Calculated properties

GaAlPSb (R3m), -1.5% biaxial strain in the (10-10) plane; GGA-PBEsol; energy relative to the unstrained structure: 4.746 meV per atom; mean in-plane normal stress in the tension-positive convention: -2.120 GPa
Pb2SnTiO6 (P4/mmm); SevenNet-l3i5 (machine-learned potential); elastic stiffness constant C44: 72.41 GPa